First-principles data

We ran DFT (r2SCAN) on an O atom (bonded to 2 In and 1 Ga at 1.80 to 2.29 Å) in low-density amorphous InGaZnO4 (4.75 g/cm³) (non-defective cell, melt-quench realization 6) (remark: such values missed their lab check; a learned potential made the glass) and found that its ¹⁷O quadrupolar coupling constant C_Q is -5.04 MHz and its EFG asymmetry parameter η is 0.68.